First-principles data

Q: What does DFT-r2SCAN give for Zr$_\text{Y}$ in Y$_{2}$Si$_{2}$O$_{7}$ in P2$_{1}$/m, No. 11 (1 in 8)?
A: The a is 5.023 angstrom, the b is 8.064 angstrom, the unit-cell parameter c is 7.321 angstrom, the mean distance between the dopant and its 7 nearest neighbours is 2.304 angstrom and the relative change in volume per atom is -0.670 %.